Task: estimate the r2SCAN+rVV10 result for Sn(NMe2)4 adsorbed on Si(100)-(2×1), with one F on each dimer atom (molecular adsorption, coverage 0.85 nm⁻²) (remark: at best metastable, as a reacted form is lower in r2SCAN+rVV10).
Answer: length of the shortest adsorbate-to-surface N-Si bond 1.91 angstrom, largest change in d(Sn–N) from the free to the adsorbed molecule 0.260 angstrom and largest change in d(C–N) from the free to the adsorbed molecule 0.043 angstrom